First-principles data

Q: What does rev-vdW-DF2//r²SCAN+rVV10 give for the reaction Ru(tmm)(CO)3 → Ru(tmm)(CO)2* + CO* (Ru(tmm)(CO)3 = tricarbonyl(trimethylenemethane)ruthenium) at a full inhibitor layer of thiophene (bound by thiophene → C4H4S*; 2.5 per nm²) on bare Ru(0001) (1.57 nm² cell) (remark: not checked against measurements; an unconfirmed saddle)?
A: The apparent activation energy relative to the separated reactants is 0.02 eV, the reaction barrier from the adsorbed state is 0.72 eV and the change in transition-state energy on inhibition, inhibited minus uninhibited, most favourable site on each surface is 3.35 eV.

Task: estimate the rev-vdW-DF2//r²SCAN+rVV10 result for the reaction Ru(C6H6)(chd) → C12H13Ru* + H* (by C-H scission; Ru(C6H6)(chd) = (benzene)(1,3-cyclohexadiene)ruthenium) on W (110), bare (1.13 nm² cell) (remark: r2SCAN+rVV10 missed its lab check on barriers).
Answer: apparent activation energy relative to the separated reactants -3.48 eV

Task: estimate the optB88-vdW//r²SCAN+rVV10 result for the reaction [C2H3O2]* + Hf(MeCp)2Me(OMe) → Me* + [C2H3O2]Hf(MeCp)2(OMe) (Hf(MeCp)2Me(OMe) = methoxo(methyl)bis(methylcyclopentadienyl)hafnium) at a full inhibitor layer of acetic acid (bound by AcOH + OH* → C2H3O2* + H2O; 3.4 per nm²) on amorphous SiO2 with 4.1 OH per 100 Å² of surface (1.45 nm² cell) (remark: not checked against measurements; an unconfirmed saddle; one patch of a glass that a learned potential made; the slab has a lower form).
Answer: apparent activation energy relative to the separated reactants 0.78 eV and reaction barrier from the adsorbed state 1.92 eV

Q: What does r²SCAN+rVV10 give for the reaction [C7H5O2]* + MoO2Cl2 → Cl* + [C7H5O2]MoO2Cl at a full inhibitor layer of benzoic acid (bound by PhCOOH + NH2* → C7H5O2* + NH3; 4.3 per nm²) on amorphous Si3N4 surface with 4.3 NH2 nm⁻² and 4.3 NH nm⁻² (1.16 nm² cell) (remark: not checked against measurements; a higher saddle may lie on the way; its edge-sharing tetrahedra may be unusually reactive; one patch of a glass that a learned potential made; the slab has a lower form)?
A: The apparent activation energy relative to the separated reactants is 2.15 eV and the reaction barrier from the adsorbed state is 2.57 eV.

Task: estimate the r²SCAN+rVV10 result for the reaction O-H* + Hf(NMe2)4 → O-Hf(NMe2)3* + HNMe2 (Hf(NMe2)4 = tetrakis(dimethylamido)hafnium) at a full inhibitor layer of (dimethylamino)trimethylsilane (bound by SiMe3(NMe2) + H* → SiC3H9* + C2H7N; 2.7 per nm²) on amorphous Al2O3 with 7.2 OH per 100 Å² of surface (1.11 nm² cell) (remark: not checked against measurements; one patch of a glass that a learned potential made; the slab has a lower form).
Answer: apparent activation energy relative to the separated reactants 1.15 eV, reaction barrier from the adsorbed state 1.95 eV, ΔEr for forming the adsorbed products from the non-interacting reactants 0.66 eV and net reaction energy with reactants and products at infinite separation 0.79 eV